Task: estimate the HSE06-D3(BJ)//r2SCAN+rVV10 result for the reaction O-AlBr2* + H2O → O-AlBr(OH)* + HBr (co-reactant's ligand exchange; following O-H* + AlBr3 → O-AlBr2* + HBr; the grafted Al is bonded to one O and one OH of the surface) on α-cristobalite SiO2(101) with 4.9 single silanols per nm² (1.63 nm² cell) (remark: not checked against measurements; includes a rearrangement of the surface).
Answer: adsorption energy before reaction (negative if bound) -1.06 eV